DFT results

Formula & Case & Method & Remark & Result \\
\hline
Pt(111) with adsorbed CH$_2$NCH$_2$ & - & r2SCAN+rVV10//rev-vdW-DF2 & the same calculation in rev-vdW-DF2 missed its lab check & formation energy w.r.t. CH$_4$(g) + NH$_3$(g) + H$_2$(g) 2.06 eV \\
interstitial H near the interface of HfO$_2$/SiO$_2$ on Si(001) & 2.8 Å into the amorphous SiO2 from interface 3, the second interface of SiO2 with HfO2, bonded to 1 O at charge +1, bonded to 1 Si at charge -1, Fermi level at the VBM of Si, against H2 molecules & r2SCAN meta-GGA & one site in one model; its depth differs with its charge; not checked against measurements & formation energy, charge state -1 1.23 eV \\
single oxygen vacancy near the interface between (100)-oriented orthorhombic HfO$_2$ and the amorphous Al$_2$O$_3$ beneath it & 1.3 Å into the amorphous Al2O3 from interface 1, at a site bonded to 3 Al, Fermi level at the VBM of orthorhombic HfO2, against O2 molecules & r2SCAN meta-GGA & one site in one model; includes a wider rearrangement of the stack; not converged with the cell's size; a lower structure may be missing; not checked against measurements & formation energy, charge state +2 0.54 eV \\
SiH2CH3 adsorbed on Co/Si-terminated CoSi(100) precovered with 6.8 CH3 per nm² & 1.17 nm² cell & RPBE//rev-vdW-DF2 & the same calculation in rev-vdW-DF2 missed its lab check on clean surfaces; the layer rearranges into a higher form than its reference, and a lower one may exist & formation energy w.r.t. CH$_4$(g) + SiH$_4$(g) + H$_2$(g) 0.92 eV; adsorption energy difference from the bare surface (positive if weaker) 1.16 eV \\
O_i near the a-Al$_2$O$_3$/a-SiO$_2$ interface & 0.3 Å into the amorphous SiO2 from interface 2, bonded to 1 Al + 1 O + 1 Si at charge 0, bonded to 3 Al at charge -2, Fermi level at the VBM of amorphous Al2O3, against O2 molecules & r2SCAN meta-GGA & one site in one model; its depth differs with its charge; not checked against measurements & formation energy, charge state -1 2.27 eV; formation energy, charge state -2 3.18 eV \\
atomic O adsorbed on Mo(110) precovered with 1.7 acac per nm² & 1.75 nm² cell, acac: acetylacetonate & r2SCAN+rVV10//rev-vdW-DF2 & the same calculation in rev-vdW-DF2 missed its lab check on clean surfaces; the search may have missed a lower arrangement of the layer & formation energy referenced to gas-phase H$_2$O and H$_2$ -2.03 eV \\
interstitial O in amorphous In-Ga oxide (In:Ga = 1:5) & at a site where it rests at charge 0 as a peroxide ion, with O bonded to Ga at 2.00 Å, Ga at 2.09 Å, and O bonded to Ga at 1.87 Å, Ga at 1.99 Å, Fermi level at the conduction band minimum, against ½O2 & HSE06 (relaxed in HSE06) & a learned potential made the glass; not checked against measurements, and a related check on crystals missed; one site in one model; includes a lasting rearrangement of the glass & formation energy of the defect in the 0 charge state 1.12 eV \\
adsorbed CH$_3$CCHCCH$_2$ on Al-terminated NiAl(100) & - & r2SCAN+rVV10//rev-vdW-DF2 & the same calculation in rev-vdW-DF2 missed its lab check & formation energy referenced to gas-phase CH$_4$ and H$_2$ 4.34 eV \\
Ru(Me-amd) adsorbed on Al/Ru-terminated RuAl(110) & Me-amd: N,N'-dimethylacetamidinate & RPBE//rev-vdW-DF2 & the same calculation in rev-vdW-DF2 missed its lab check & ΔE$_f$ [Ru(s), CH$_4$(g), NH$_3$(g), H$_2$(g) reference] 5.68 eV \\
SiClCH2CHCH2* on NiSi(010) (Ni/Si termination, cell with b < a < c) & - & rev-vdW-DF2 & this method missed its lab check & ΔE$_f$ [CH$_4$(g)/SiH$_4$(g)/HCl(g)/H$_2$(g) reference] -0.23 eV \\
SiI2N(CH3)2 adsorbed on Si/Ti-terminated Ti5Si3(0001) & - & optB88-vdW//rev-vdW-DF2 & the same calculation in rev-vdW-DF2 missed its lab check; the program warned about an electronic state; some starts fell apart, so it may be short-lived & formation energy w.r.t. CH$_4$(g), NH$_3$(g), SiH$_4$(g), HI(g) and H$_2$(g) -3.64 eV \\
F_i in a-In-Zn-O (In:Zn = 2:1) & site where it relaxes to a fluoride ion in the -1 charge state, d(F–Zn) = 2.07 Å, d(F–In) = 2.18, 2.47 Å, E$_F$ = E$_C$, μ_F = ½E(F$_2$) & HSE06 hybrid DFT & a learned potential made the glass; not checked against measurements; one site in one model & formation energy of the defect in the -1 charge state -2.89 eV \\
F on O's site in amorphous Ga2O3 & mean over 7 sites with 3 Ga around the defect's anion, Fermi level at the conduction band minimum, against ½F2 and ½O2 & HSE06 hybrid DFT & a learned potential made the glass; not checked against measurements & formation energy of the defect in the +1 charge state 0.66 eV \\
O_i near the Al$_2$SiO$_5$/GaN(0001) interface & 1.3 Å into the amorphous Al2SiO5 from interface 2, the N face, (000-1), of GaN against Al2SiO5, bonded to 2 Al + 1 Si at charge +2, bonded to 3 Al at charge -2, Fermi level at the VBM of GaN, against O2 molecules & HISS & one site in one model; the defect moves or rebonds away from this site; not checked against measurements & formation energy, charge state +2 -0.61 eV; formation energy, charge state +1 -0.93 eV; formation energy, charge state 0 -0.57 eV \\
SiH$_2$CH$_3$ on Si-terminated tetragonal MoSi$_2$(112) with 12.1 preadsorbed O atoms per nm² & A = 1.24 nm² & RPBE//rev-vdW-DF2 & the same calculation in rev-vdW-DF2 missed its lab check on clean surfaces; the surface itself rearranges; the layer has a lower arrangement that the search missed; may include a further rebuilding of the surface & formation energy w.r.t. CH$_4$(g) + SiH$_4$(g) + H$_2$(g) 0.66 eV; adsorption energy difference from the bare surface (positive if weaker) 0.82 eV \\
atomic H adsorbed on Si-terminated Mo3Si(110) precovered with 14.8 Si per nm² & 1.35 nm² cell & optB88-vdW//rev-vdW-DF2 & the same calculation in rev-vdW-DF2 missed its lab check on clean surfaces; the surface itself rearranges; the layer has a lower arrangement that the search missed & formation energy referenced to gas-phase H$_2$ -0.57 eV; adsorption energy difference from the bare surface (positive if weaker) -0.55 eV \\